Task: estimate the transition-state theory on r2SCAN+rVV10 result for the reaction Hf(MeCp)2Me(OMe) → Hf(MeCp)2(OMe)* + Me* (Hf(MeCp)2Me(OMe) = methoxo(methyl)bis(methylcyclopentadienyl)hafnium) on H-terminated Ru(0001) with one H atom in every fcc hollow (1.01 nm² surface unit cell, gas-phase pressure of 10 Pa) (remark: this method missed its lab check on sticking probabilities; another reaction may be faster; crowded by its periodic images; from a constrained structure, not a true saddle; the product can fall back, so it assumes a further step that takes 1 s; with estimated vibrations).
Answer: base-10 logarithm of the per-site net rate in s⁻¹ at 150 °C, assuming no competing reactions -13.0, base-10 logarithm of the per-site net rate in s⁻¹ at 250 °C, assuming no competing reactions -13.6, base-10 logarithm of the per-site net rate in s⁻¹ at 350 °C, assuming no competing reactions -13.9 and base-10 logarithm of the per-site net rate in s⁻¹ at 450 °C, assuming no competing reactions -14.1

Q: What does transition-state theory on optB88-vdW//r2SCAN+rVV10 give for the reaction O-H* + HfCl4 → O-HfCl3* + HCl at a full inhibitor layer of (tert-butyl)(dimethylamino)dimethylsilane (bound by SiMe2(tBu)(NMe2) + H* → SiC6H15* + C2H7N; 2.1 per nm²) on amorphous SiO2 with 4.1 OH per nm² (1.45 nm² cell, gas at 10 Pa) (remark: not checked against measurements; one patch of a glass that a learned potential made; the slab has a lower form; with estimated vibrations)?
A: The base-10 logarithm of the per-site net rate in s⁻¹ at 150 °C, assuming no competing reactions is 0.6, the base-10 logarithm of the per-site net rate in s⁻¹ at 250 °C, assuming no competing reactions is 0.3 and the base-10 logarithm of the per-site net rate in s⁻¹ at 350 °C, assuming no competing reactions is 0.2.

Q: What does transition-state theory on optB88-vdW//r2SCAN+rVV10 give for the reaction Ru(tmm)(CO)3 → Ru(tmm)(CO)2* + CO* (Ru(tmm)(CO)3 = tricarbonyl(trimethylenemethane)ruthenium) at a full inhibitor layer of CF3C2H4SH (bound by CF3C2H4SH → C3H4SF3* + ½ H2; 5.6 per nm²), less one molecule per cell, on bare TiN(100) (1.78 nm² cell, gas at 10 Pa) (remark: not checked against measurements; a structure isn't fully relaxed; from a constrained structure, not a true saddle; its electronic state is in doubt; the final products' energy is unknown; with estimated vibrations)?
A: The base-10 logarithm of the per-site net rate in s⁻¹ at 150 °C, assuming no competing reactions is -32.1, the base-10 logarithm of the per-site net rate in s⁻¹ at 250 °C, assuming no competing reactions is -26.4 and the base-10 logarithm of the per-site net rate in s⁻¹ at 350 °C, assuming no competing reactions is -22.6.

Q: What does transition-state theory on r2SCAN+rVV10 give for the reaction Si-H* + Ru(tmm)(CO)3 → Si-Ru(CO)3(tmm·H)* (Ru(tmm)(CO)3 = tricarbonyl(trimethylenemethane)ruthenium) at a full inhibitor layer of butanethiol (bound by BuSH + NH2* → C4H9S* + NH3; 3.4 per nm²), less one molecule per cell, on silicon (100)-(2×1) surface in which every dimer carries one NH2 group and one hydrogen atom (NH2 always on the same side of the row) (1.18 nm² surface unit cell, gas-phase pressure of 10 Pa) (remark: not checked against measurements; its electronic state is in doubt; the product can fall back, so it assumes a further step that takes 1 s; with estimated vibrations)?
A: The base-10 logarithm of the per-site net rate in s⁻¹ at 150 °C, assuming no competing reactions is -15.2, the base-10 logarithm of the per-site net rate in s⁻¹ at 250 °C, assuming no competing reactions is -13.6 and the base-10 logarithm of the per-site net rate in s⁻¹ at 350 °C, assuming no competing reactions is -13.7.

Task: estimate the transition-state theory on r2SCAN+rVV10 result for the reaction C4H7O2* + H2O → nPrCOOH + OH* at a full inhibitor layer of butanoic acid (bound by nPrCOOH → C4H7O2* + ½ H2; 6.1 per nm²) on Cu(111) (clean surface) (1.48 nm² surface unit cell, gas-phase pressure of 10 Pa) (remark: this method missed its lab check on layers' densities and losses; a higher saddle may lie on the way; a lower path may exist; includes a rearrangement of the surface; may be too slow, as its settled product isn't used).
Answer: base-10 logarithm of the per-site net rate in s⁻¹ at 150 °C, assuming no competing reactions -4.3, base-10 logarithm of the per-site net rate in s⁻¹ at 250 °C, assuming no competing reactions -3.0, base-10 logarithm of the per-site net rate in s⁻¹ at 350 °C, assuming no competing reactions -2.4 and base-10 logarithm of the per-site net rate in s⁻¹ at 450 °C, assuming no competing reactions -1.9

Q: What does transition-state theory on rev-vdW-DF2//r2SCAN+rVV10 give for the reaction Ge-H* + MoO2Cl2 → Ge-(MoO2Cl2·H)* on Ge(100)-(2×1), with one H on each dimer atom (1.28 nm² cell, gas at 10 Pa) (remark: this method missed its lab check on sticking probabilities; the product can fall back, so it assumes a further step that takes 1 s; with estimated vibrations)?
A: The base-10 logarithm of the per-site net rate in s⁻¹ at 150 °C, assuming no competing reactions is -12.2, the base-10 logarithm of the per-site net rate in s⁻¹ at 250 °C, assuming no competing reactions is -12.4, the base-10 logarithm of the per-site net rate in s⁻¹ at 350 °C, assuming no competing reactions is -12.6 and the base-10 logarithm of the per-site net rate in s⁻¹ at 450 °C, assuming no competing reactions is -12.7.

Q: What does transition-state theory on ωB97M-V//r2SCAN+rVV10 give for the reaction [C6H5N]H* + InCp → [C6H5N]In* + CpH (InCp = (cyclopentadienyl)indium) at a full inhibitor layer of aniline (bound by aniline + OH* → C6H6N* + H2O; 4.5 per nm²) on amorphous Al2O3 with 7.2 OH per nm² (1.11 nm² cell, gas at 10 Pa) (remark: not checked against measurements; from a constrained structure, not a true saddle; one patch of a glass that a learned potential made; the final products' energy is unknown; the slab has a lower form; with estimated vibrations)?
A: The base-10 logarithm of the per-site net rate in s⁻¹ at 150 °C, assuming no competing reactions is -40.0, the base-10 logarithm of the per-site net rate in s⁻¹ at 250 °C, assuming no competing reactions is -32.3 and the base-10 logarithm of the per-site net rate in s⁻¹ at 350 °C, assuming no competing reactions is -27.1.

Q: What does transition-state theory on optB88-vdW//r2SCAN+rVV10 give for the reaction HfCl4 → HfCl3* + Cl* at a full inhibitor layer of aniline (bound by aniline → C6H6N* + ½ H2; 2.4 per nm²), less one molecule per cell, on Ta(110) (clean surface) (1.23 nm² surface unit cell, gas-phase pressure of 10 Pa) (remark: not checked against measurements; the product can fall back, so it assumes a further step that takes 1 s; with estimated vibrations)?
A: The base-10 logarithm of the per-site net rate in s⁻¹ at 150 °C, assuming no competing reactions is -6.3, the base-10 logarithm of the per-site net rate in s⁻¹ at 250 °C, assuming no competing reactions is -4.9 and the base-10 logarithm of the per-site net rate in s⁻¹ at 350 °C, assuming no competing reactions is -4.0.

Q: What does transition-state theory on rev-vdW-DF2//r2SCAN+rVV10 give for the reaction HfCpCl3 → HfCl3* + C5H5* (HfCpCl3 = trichloro(cyclopentadienyl)hafnium) on Co(0001) (clean surface) (0.84 nm² surface unit cell, gas-phase pressure of 10 Pa) (remark: this method missed its lab check on sticking probabilities; crowded by its periodic images; from a constrained structure, not a true saddle; the product can fall back, so it assumes a further step that takes 1 s; with estimated vibrations)?
A: The base-10 logarithm of the per-site net rate in s⁻¹ at 150 °C, assuming no competing reactions is 2.9, the base-10 logarithm of the per-site net rate in s⁻¹ at 250 °C, assuming no competing reactions is 3.9, the base-10 logarithm of the per-site net rate in s⁻¹ at 350 °C, assuming no competing reactions is 2.8 and the base-10 logarithm of the per-site net rate in s⁻¹ at 450 °C, assuming no competing reactions is 0.6.

Q: What does transition-state theory on rev-vdW-DF2//r2SCAN+rVV10 give for the reaction [C6H6N]* + MoCl5 → Cl* + [C6H6N]MoCl4 at a full inhibitor layer of aniline (bound by aniline → C6H6N* + H*; 4.5 per nm²) on bare C54-phase TiSi2(001) (1.57 nm² surface unit cell, gas-phase pressure of 10 Pa) (remark: not checked against measurements; from a constrained structure, not a true saddle; the adsorbed precursor is ionized, so this holds only at about one per cell; the slab has a lower form; with estimated vibrations)?
A: The base-10 logarithm of the per-site net rate in s⁻¹ at 250 °C, assuming no competing reactions is -15.3, the base-10 logarithm of the per-site net rate in s⁻¹ at 400 °C, assuming no competing reactions is -12.4 and the base-10 logarithm of the per-site net rate in s⁻¹ at 550 °C, assuming no competing reactions is -10.6.

Task: estimate the transition-state theory on HSE06-D3(BJ)//r2SCAN+rVV10 result for the reaction O-[C3H9Si]* + HfI4 → O-HfI3* + [C3H9Si]I at a full inhibitor layer of (dimethylamino)trimethylsilane (bound by SiMe3(NMe2) + H* → SiC3H9* + C2H7N; 2.5 per nm²) on a-HfO2 (6.7 OH/nm²) (1.19 nm² surface unit cell, gas-phase pressure of 10 Pa) (remark: not checked against measurements; one patch of a glass that a learned potential made; with estimated vibrations).
Answer: base-10 logarithm of the per-site net rate in s⁻¹ at 150 °C, assuming no competing reactions -15.1, base-10 logarithm of the per-site net rate in s⁻¹ at 250 °C, assuming no competing reactions -9.8 and base-10 logarithm of the per-site net rate in s⁻¹ at 350 °C, assuming no competing reactions -7.7

Q: What does transition-state theory on ωB97M-V//r2SCAN+rVV10 give for the reaction N-H* + Ru(EtCp)(dmpd) → N-Ru(dmpd)* + EtCpH (Ru(EtCp)(dmpd) = (2,4-dimethylpentadienyl)(ethylcyclopentadienyl)ruthenium) at a full inhibitor layer of acetic acid (bound by AcOH + NH2* → C2H3O2* + NH3; 4.3 per nm²) on a-Si3N4 with 4.3 NH2/nm² and 4.3 NH/nm² (1.16 nm² surface unit cell, gas-phase pressure of 10 Pa) (remark: not checked against measurements; a spectator ligand has slipped on or left its metal; its edge-sharing tetrahedra may be unusually reactive; one patch of a glass that a learned potential made; the slab has a lower form; with estimated vibrations)?
A: The base-10 logarithm of the per-site net rate in s⁻¹ at 150 °C, assuming no competing reactions is -35.7, the base-10 logarithm of the per-site net rate in s⁻¹ at 250 °C, assuming no competing reactions is -29.3 and the base-10 logarithm of the per-site net rate in s⁻¹ at 350 °C, assuming no competing reactions is -24.9.

Q: What does transition-state theory on optB88-vdW//r2SCAN+rVV10 give for the reaction MoCp2H2 → MoH(C5H5)2* + H* (MoCp2H2 = bis(cyclopentadienyl)dihydridomolybdenum) at a full inhibitor layer of butanethiol (bound by BuSH → C4H9S* + ½ H2; 6.1 per nm²), less one molecule per cell, on bare W(110) (1.48 nm² cell, gas at 10 Pa) (remark: not checked against measurements; assumes that the H is carried off; from a constrained structure, not a true saddle; other bonds change too; the inhibitors move aside, over an unknown barrier; the reference layer relaxed to a lower form; the top may be a constrained point on the way into the layer; with estimated vibrations)?
A: The base-10 logarithm of the per-site net rate in s⁻¹ at 150 °C, assuming no competing reactions is -17.5, the base-10 logarithm of the per-site net rate in s⁻¹ at 250 °C, assuming no competing reactions is -14.4 and the base-10 logarithm of the per-site net rate in s⁻¹ at 350 °C, assuming no competing reactions is -12.2.

Task: estimate the transition-state theory on rev-vdW-DF2//r2SCAN+rVV10 result for the reaction C3H4F3S* → C3H4F3* + S* at a full inhibitor layer of CF3C2H4SH (bound by CF3C2H4SH → C3H4SF3* + ½ H2; 5.9 per nm²) on Mo(110) (clean surface) (lateral cell area: 1.54 nm²) (remark: r2SCAN+rVV10 missed its lab check on layers' densities and losses; the loss may only thin the layer; the product can fall back, so it assumes a further step that takes 1 s; the products may lie far above their lowest places; the top and products are at different molecules of the layer; with estimated vibrations).
Answer: base-10 logarithm of the per-site net rate in s⁻¹ at 150 °C, assuming no competing reactions 4.2, base-10 logarithm of the per-site net rate in s⁻¹ at 250 °C, assuming no competing reactions 3.4, base-10 logarithm of the per-site net rate in s⁻¹ at 350 °C, assuming no competing reactions 2.9 and base-10 logarithm of the per-site net rate in s⁻¹ at 450 °C, assuming no competing reactions 2.5

Q: What does transition-state theory on rev-vdW-DF2//r2SCAN+rVV10 give for the reaction C4H9S* → C4H8 + SH* at a full inhibitor layer of butanethiol (bound by BuSH → C4H9S* + ½ H2; 5.7 per nm²) on Ir(111) (clean surface) (lateral cell area: 1.59 nm²) (remark: r2SCAN+rVV10 missed its lab check on layers' densities and losses; a structure isn't fully relaxed; the loss may only thin the layer; with estimated vibrations)?
A: The base-10 logarithm of the per-site net rate in s⁻¹ at 150 °C, assuming no competing reactions is -4.4, the base-10 logarithm of the per-site net rate in s⁻¹ at 250 °C, assuming no competing reactions is -1.0, the base-10 logarithm of the per-site net rate in s⁻¹ at 350 °C, assuming no competing reactions is 1.2 and the base-10 logarithm of the per-site net rate in s⁻¹ at 450 °C, assuming no competing reactions is 2.9.

Q: What does transition-state theory on optB88-vdW//r2SCAN+rVV10 give for the reaction MoCl5 → MoCl4* + Cl* at a full inhibitor layer of butylphosphonic acid (bound by BuPO3H2 + OH* → PC4H10O3* + H2O; 3.4 per nm²) on amorphous MoO3 slab with a surface OH density of 4.1 per nm², modeling the native oxide on molybdenum (1.46 nm² surface unit cell, gas-phase pressure of 10 Pa) (remark: not checked against measurements; a lower path may exist; a product has no bond to the surface, and might desorb; a structure isn't fully relaxed; a surface atom is drawn up, over an unknown barrier; from a constrained structure, not a true saddle; may be too low, as electrons probably enter the slab's coarsely sampled conduction band; one patch of a glass that a learned potential made; the product can fall back, so it assumes a further step that takes 1 s; with estimated vibrations)?
A: The base-10 logarithm of the per-site net rate in s⁻¹ at 250 °C, assuming no competing reactions is 2.3, the base-10 logarithm of the per-site net rate in s⁻¹ at 400 °C, assuming no competing reactions is -1.2 and the base-10 logarithm of the per-site net rate in s⁻¹ at 550 °C, assuming no competing reactions is -3.5.

Q: What does transition-state theory on rev-vdW-DF2//r2SCAN+rVV10 give for the reaction WCl4* + H2 → WHCl3* + HCl on Cu2O(100) with 5.6 bridging OH/nm² standing in for copper's native oxide, carrying the product of the reaction O-H* + WCl5 → O-WCl4* + HCl (1.43 nm² surface unit cell, gas-phase pressure of 10 Pa) (remark: not checked against measurements)?
A: The base-10 logarithm of the per-site net rate in s⁻¹ at 150 °C, assuming no competing reactions is -11.9, the base-10 logarithm of the per-site net rate in s⁻¹ at 250 °C, assuming no competing reactions is -8.9, the base-10 logarithm of the per-site net rate in s⁻¹ at 350 °C, assuming no competing reactions is -6.8 and the base-10 logarithm of the per-site net rate in s⁻¹ at 450 °C, assuming no competing reactions is -5.3.

Q: What does transition-state theory on rev-vdW-DF2//r2SCAN+rVV10 give for the reaction MoOCl4 → MoOCl3* + Cl* on bare TiC(100) (1.21 nm² cell, gas at 10 Pa) (remark: this method missed its lab check on sticking probabilities; the product can fall back, so it assumes a further step that takes 1 s)?
A: The base-10 logarithm of the per-site net rate in s⁻¹ at 150 °C, assuming no competing reactions is 1.7, the base-10 logarithm of the per-site net rate in s⁻¹ at 250 °C, assuming no competing reactions is 1.4, the base-10 logarithm of the per-site net rate in s⁻¹ at 350 °C, assuming no competing reactions is 1.2 and the base-10 logarithm of the per-site net rate in s⁻¹ at 450 °C, assuming no competing reactions is 1.0.

Task: estimate the transition-state theory on r2SCAN+rVV10 result for the reaction [C6H5N]H* + Hf(NMe2)4 → [C6H5N]Hf(NMe2)3* + HNMe2 (Hf(NMe2)4 = tetrakis(dimethylamido)hafnium) at a full inhibitor layer of aniline (bound by aniline → C6H6N* + ½ H2; 3.4 per nm²) on W-terminated WC(0001), bare (0.88 nm² surface unit cell, gas-phase pressure of 10 Pa) (remark: not checked against measurements; crowded by its periodic images; the layer has a lower form; with estimated vibrations).
Answer: base-10 logarithm of the per-site net rate in s⁻¹ at 150 °C, assuming no competing reactions 0.5, base-10 logarithm of the per-site net rate in s⁻¹ at 250 °C, assuming no competing reactions -0.9 and base-10 logarithm of the per-site net rate in s⁻¹ at 350 °C, assuming no competing reactions -1.9

Task: estimate the transition-state theory on optB88-vdW//r2SCAN+rVV10 result for the reaction HfCp(OMe)3 → Hf(C5H5)(OMe)2* + OMe* (HfCp(OMe)3 = (cyclopentadienyl)trimethoxohafnium) on clean distorted cubic-phase TaN(100) (1.54 nm² surface unit cell, gas-phase pressure of 10 Pa) (remark: r2SCAN+rVV10 missed its lab check on sticking probabilities; a structure isn't fully relaxed; its electronic state is in doubt; the ideal slab's distortion is peculiar to this cell; the product can fall back, so it assumes a further step that takes 1 s; with estimated vibrations).
Answer: base-10 logarithm of the per-site net rate in s⁻¹ at 150 °C, assuming no competing reactions -11.6, base-10 logarithm of the per-site net rate in s⁻¹ at 250 °C, assuming no competing reactions -9.5, base-10 logarithm of the per-site net rate in s⁻¹ at 350 °C, assuming no competing reactions -8.1 and base-10 logarithm of the per-site net rate in s⁻¹ at 450 °C, assuming no competing reactions -7.1

Q: What does transition-state theory on optB88-vdW//r2SCAN+rVV10 give for the reaction Hf(NMe2)4 → C8H23HfN4* + H* (by C-H scission; Hf(NMe2)4 = tetrakis(dimethylamido)hafnium) at a full inhibitor layer of pyridine (bound by pyridine → C5H4N* + ½ H2; 4.2 per nm²), less one molecule per cell, on Pt(111) (clean surface) (1.67 nm² surface unit cell, gas-phase pressure of 10 Pa) (remark: not checked against measurements; assumes that the H is carried off; with estimated vibrations)?
A: The base-10 logarithm of the per-site net rate in s⁻¹ at 150 °C, assuming no competing reactions is -5.9, the base-10 logarithm of the per-site net rate in s⁻¹ at 250 °C, assuming no competing reactions is -6.0 and the base-10 logarithm of the per-site net rate in s⁻¹ at 350 °C, assuming no competing reactions is -5.9.

Task: estimate the transition-state theory on r2SCAN+rVV10 result for the reaction Si-H* + MoCl5 → Si-Cl* + MoHCl4 on 4H-SiC(0001) slab with every top-layer silicon atom terminated by one hydrogen atom (0.98 nm² surface unit cell, gas-phase pressure of 10 Pa) (remark: this method missed its lab check on sticking probabilities; on the hexagonally stacked one of this polytype's two terraces).
Answer: base-10 logarithm of the per-site net rate in s⁻¹ at 150 °C, assuming no competing reactions -14.4, base-10 logarithm of the per-site net rate in s⁻¹ at 250 °C, assuming no competing reactions -11.8, base-10 logarithm of the per-site net rate in s⁻¹ at 350 °C, assuming no competing reactions -10.1 and base-10 logarithm of the per-site net rate in s⁻¹ at 450 °C, assuming no competing reactions -8.7